GGA-PBEsol gives Li3Sc3Nb2C4 (space group P-3m1) (remark: metallic, and in good metals electrons carry most of the heat) a Debye sound velocity of 2.56 km/s, a fastest elastic wave speed in any crystal direction of 8.22 km/s, a speed of the slowest acoustic mode in its slowest direction of 1.38 km/s, a Zac (polycrystalline) of 19.0 MRayl and a minimum lattice thermal conductivity at 300 K (Cahill model) of 0.92 W/(m·K).
GGA-PBE predicts that NaThAu2Ge2 (space group P-3m1) (remark: metallic, and in good metals electrons carry most of the heat) has a Debye sound velocity of 1.78 km/s, a fastest elastic wave speed in any crystal direction of 3.58 km/s, a speed of the slowest acoustic mode in its slowest direction of 1.23 km/s, a Zac (polycrystalline) of 27.6 MRayl and a minimum lattice thermal conductivity at 300 K (Cahill model) of 0.42 W/(m·K).
r²SCAN gives CsFeGeO4 (space group Cc) a Debye sound velocity of 2.29 km/s, a fastest elastic wave speed in any crystal direction of 4.43 km/s, a speed of the slowest acoustic mode in its slowest direction of 1.72 km/s, a Zac (polycrystalline) of 16.6 MRayl and a minimum lattice thermal conductivity at 300 K (Cahill model) of 0.61 W/(m·K).
r²SCAN+rVV10 predicts that Sc3CNF2 (space group P21/m) has a Debye sound velocity of 3.44 km/s, a fastest elastic wave speed in any crystal direction of 9.00 km/s, a speed of the slowest acoustic mode in its slowest direction of 2.14 km/s, a Zac (polycrystalline) of 23.4 MRayl and a minimum lattice thermal conductivity at 300 K (Cahill model) of 1.17 W/(m·K).
r²SCAN gives double perovskite Ba2ScTaO6 (space group Fm-3m) a Debye sound velocity of 4.22 km/s, a fastest elastic wave speed in any crystal direction of 6.52 km/s, a speed of the slowest acoustic mode in its slowest direction of 3.80 km/s, a Zac (polycrystalline) of 46.1 MRayl and a minimum lattice thermal conductivity at 300 K (Cahill model) of 1.14 W/(m·K).
r²SCAN predicts that Li5CaYbBi3 (space group I4mm) has a Debye sound velocity of 2.21 km/s, a fastest elastic wave speed in any crystal direction of 3.60 km/s, a speed of the slowest acoustic mode in its slowest direction of 1.54 km/s, a Zac (polycrystalline) of 20.6 MRayl and a minimum lattice thermal conductivity at 300 K (Cahill model) of 0.49 W/(m·K).
r²SCAN+rVV10 predicts that LuCuSe2 (space group P21/c) has a Debye sound velocity of 2.41 km/s, a fastest elastic wave speed in any crystal direction of 4.38 km/s, a speed of the slowest acoustic mode in its slowest direction of 1.74 km/s, a Zac (polycrystalline) of 32.8 MRayl and a minimum lattice thermal conductivity at 300 K (Cahill model) of 0.59 W/(m·K).
r²SCAN+rVV10 gives Cs2PdAs2 (space group Cmcm) a Debye sound velocity of 1.56 km/s, a fastest elastic wave speed in any crystal direction of 2.96 km/s, a speed of the slowest acoustic mode in its slowest direction of 1.09 km/s, a Zac (polycrystalline) of 13.8 MRayl and a minimum lattice thermal conductivity at 300 K (Cahill model) of 0.29 W/(m·K).
r²SCAN predicts that RhPd2H5 (space group I-4m2) (remark: metallic, and in good metals electrons carry most of the heat) has a Debye sound velocity of 2.18 km/s, a fastest elastic wave speed in any crystal direction of 5.05 km/s, a speed of the slowest acoustic mode in its slowest direction of 1.80 km/s, a Zac (polycrystalline) of 43.2 MRayl and a minimum lattice thermal conductivity at 300 K (Cahill model) of 1.09 W/(m·K).
r²SCAN+rVV10 gives rhombohedral CsGeI3 a Debye sound velocity of 1.53 km/s, a fastest elastic wave speed in any crystal direction of 2.60 km/s, a speed of the slowest acoustic mode in its slowest direction of 1.25 km/s, a Zac (polycrystalline) of 11.0 MRayl and a minimum lattice thermal conductivity at 300 K (Cahill model) of 0.23 W/(m·K).
GGA-PBE gives ReNF (space group I4/m) (remark: metallic, and in good metals electrons carry most of the heat) a Debye sound velocity of 2.11 km/s, a fastest elastic wave speed in any crystal direction of 5.21 km/s, a speed of the slowest acoustic mode in its slowest direction of 1.26 km/s, a Zac (polycrystalline) of 34.5 MRayl and a minimum lattice thermal conductivity at 300 K (Cahill model) of 0.71 W/(m·K).
r²SCAN gives TiP2 (space group Pnma) (remark: metallic, and in good metals electrons carry most of the heat) a Debye sound velocity of 5.22 km/s, a fastest elastic wave speed in any crystal direction of 8.60 km/s, a speed of the slowest acoustic mode in its slowest direction of 3.82 km/s, a Zac (polycrystalline) of 33.6 MRayl and a minimum lattice thermal conductivity at 300 K (Cahill model) of 1.28 W/(m·K).
r²SCAN gives UIr2Si2 (space group I4/mmm) (remark: metallic, and in good metals electrons carry most of the heat) a Debye sound velocity of 3.27 km/s, a fastest elastic wave speed in any crystal direction of 5.31 km/s, a speed of the slowest acoustic mode in its slowest direction of 2.66 km/s, a Zac (polycrystalline) of 68.7 MRayl and a minimum lattice thermal conductivity at 300 K (Cahill model) of 0.85 W/(m·K).
GGA-PBE gives ThIrSi (space group I41md) (remark: metallic, and in good metals electrons carry most of the heat) a Debye sound velocity of 1.82 km/s, a fastest elastic wave speed in any crystal direction of 4.36 km/s, a speed of the slowest acoustic mode in its slowest direction of 1.28 km/s, a Zac (polycrystalline) of 47.4 MRayl and a minimum lattice thermal conductivity at 300 K (Cahill model) of 0.50 W/(m·K).
r²SCAN predicts that RbCuSb2Te4 (space group Cmcm) has a Debye sound velocity of 1.65 km/s, a fastest elastic wave speed in any crystal direction of 3.59 km/s, a speed of the slowest acoustic mode in its slowest direction of 0.92 km/s, a Zac (polycrystalline) of 16.6 MRayl and a minimum lattice thermal conductivity at 300 K (Cahill model) of 0.32 W/(m·K).
r²SCAN+rVV10 predicts that LaAuSn (space group F-43m) has a Debye sound velocity of 2.09 km/s, a fastest elastic wave speed in any crystal direction of 3.85 km/s, a speed of the slowest acoustic mode in its slowest direction of 1.72 km/s, a Zac (polycrystalline) of 33.1 MRayl and a minimum lattice thermal conductivity at 300 K (Cahill model) of 0.43 W/(m·K).
r²SCAN+rVV10 predicts that Cs2HgPb (space group Cmcm) has a Debye sound velocity of 0.89 km/s, a fastest elastic wave speed in any crystal direction of 2.03 km/s, a speed of the slowest acoustic mode in its slowest direction of 0.41 km/s, a Zac (polycrystalline) of 10.4 MRayl and a minimum lattice thermal conductivity at 300 K (Cahill model) of 0.15 W/(m·K).
r²SCAN+rVV10 predicts that CsPbSb (space group Imm2) has a Debye sound velocity of 1.30 km/s, a fastest elastic wave speed in any crystal direction of 2.18 km/s, a speed of the slowest acoustic mode in its slowest direction of 1.01 km/s, a Zac (polycrystalline) of 12.6 MRayl and a minimum lattice thermal conductivity at 300 K (Cahill model) of 0.20 W/(m·K).
r²SCAN+rVV10 predicts that Rb2TaAgPo4 (space group C2) has a Debye sound velocity of 0.97 km/s, a fastest elastic wave speed in any crystal direction of 2.50 km/s, a speed of the slowest acoustic mode in its slowest direction of 0.34 km/s, a Zac (polycrystalline) of 12.8 MRayl and a minimum lattice thermal conductivity at 300 K (Cahill model) of 0.18 W/(m·K).
r²SCAN+rVV10 gives NaAgBi2Te4 (space group P2/m) a Debye sound velocity of 1.82 km/s, a fastest elastic wave speed in any crystal direction of 3.43 km/s, a speed of the slowest acoustic mode in its slowest direction of 1.40 km/s, a Zac (polycrystalline) of 22.4 MRayl and a minimum lattice thermal conductivity at 300 K (Cahill model) of 0.36 W/(m·K).
GGA-PBEsol gives HfNbGaC (space group P3m1) (remark: metallic, and in good metals electrons carry most of the heat) a Debye sound velocity of 3.21 km/s, a fastest elastic wave speed in any crystal direction of 5.91 km/s, a speed of the slowest acoustic mode in its slowest direction of 2.34 km/s, a Zac (polycrystalline) of 52.4 MRayl and a minimum lattice thermal conductivity at 300 K (Cahill model) of 0.91 W/(m·K).
r²SCAN predicts that NaHSe (space group Cc) has a Debye sound velocity of 0.99 km/s, a fastest elastic wave speed in any crystal direction of 3.54 km/s, a speed of the slowest acoustic mode in its slowest direction of 0.36 km/s, a Zac (polycrystalline) of 5.9 MRayl and a minimum lattice thermal conductivity at 300 K (Cahill model) of 0.30 W/(m·K).
r²SCAN gives Li5Ca3MnN6 (space group P31m) a Debye sound velocity of 4.81 km/s, a fastest elastic wave speed in any crystal direction of 8.27 km/s, a speed of the slowest acoustic mode in its slowest direction of 3.67 km/s, a Zac (polycrystalline) of 20.6 MRayl and a minimum lattice thermal conductivity at 300 K (Cahill model) of 1.37 W/(m·K).
GGA-PBEsol predicts that InGaTe2 (space group I4/mcm) has a Debye sound velocity of 1.88 km/s, a fastest elastic wave speed in any crystal direction of 3.36 km/s, a speed of the slowest acoustic mode in its slowest direction of 1.52 km/s, a Zac (polycrystalline) of 18.6 MRayl and a minimum lattice thermal conductivity at 300 K (Cahill model) of 0.37 W/(m·K).
GGA-PBE predicts that Gd2RhAl3 (space group P63/mmc) (remark: metallic, and in good metals electrons carry most of the heat) has a Debye sound velocity of 3.14 km/s, a fastest elastic wave speed in any crystal direction of 5.11 km/s, a speed of the slowest acoustic mode in its slowest direction of 2.68 km/s, a Zac (polycrystalline) of 34.1 MRayl and a minimum lattice thermal conductivity at 300 K (Cahill model) of 0.74 W/(m·K).
r²SCAN predicts that BeCN2 (space group Pna21) has a Debye sound velocity of 10.58 km/s, a fastest elastic wave speed in any crystal direction of 15.89 km/s, a speed of the slowest acoustic mode in its slowest direction of 8.96 km/s, a Zac (polycrystalline) of 49.5 MRayl and a minimum lattice thermal conductivity at 300 K (Cahill model) of 1.89 W/(m·K).
r²SCAN gives BaThS6 (space group Pm-3) a Debye sound velocity of 3.22 km/s, a fastest elastic wave speed in any crystal direction of 4.88 km/s, a speed of the slowest acoustic mode in its slowest direction of 2.87 km/s, a Zac (polycrystalline) of 25.2 MRayl and a minimum lattice thermal conductivity at 300 K (Cahill model) of 0.69 W/(m·K).
r²SCAN predicts that RbPaS3 (space group Pm-3m) has a Debye sound velocity of 2.88 km/s, a fastest elastic wave speed in any crystal direction of 5.74 km/s, a speed of the slowest acoustic mode in its slowest direction of 2.10 km/s, a Zac (polycrystalline) of 23.0 MRayl and a minimum lattice thermal conductivity at 300 K (Cahill model) of 0.57 W/(m·K).
GGA-PBE gives PaUV (space group P63/mmc) (remark: metallic, and in good metals electrons carry most of the heat) a Debye sound velocity of 2.84 km/s, a fastest elastic wave speed in any crystal direction of 4.84 km/s, a speed of the slowest acoustic mode in its slowest direction of 2.17 km/s, a Zac (polycrystalline) of 64.8 MRayl and a minimum lattice thermal conductivity at 300 K (Cahill model) of 0.70 W/(m·K).
r²SCAN gives Y3BiO4Br4 (space group P4mm) a Debye sound velocity of 1.90 km/s, a fastest elastic wave speed in any crystal direction of 4.94 km/s, a speed of the slowest acoustic mode in its slowest direction of 1.42 km/s, a Zac (polycrystalline) of 18.5 MRayl and a minimum lattice thermal conductivity at 300 K (Cahill model) of 0.51 W/(m·K).
r²SCAN+rVV10 gives K2CaSnTe4 (space group I-42m) a Debye sound velocity of 1.49 km/s, a fastest elastic wave speed in any crystal direction of 3.47 km/s, a speed of the slowest acoustic mode in its slowest direction of 1.06 km/s, a Zac (polycrystalline) of 11.7 MRayl and a minimum lattice thermal conductivity at 300 K (Cahill model) of 0.27 W/(m·K).
r²SCAN+rVV10 gives Cs2C7N10 (space group P1) a Debye sound velocity of 1.45 km/s, a fastest elastic wave speed in any crystal direction of 9.38 km/s, a speed of the slowest acoustic mode in its slowest direction of 0.62 km/s, a Zac (polycrystalline) of 10.9 MRayl and a minimum lattice thermal conductivity at 300 K (Cahill model) of 0.68 W/(m·K).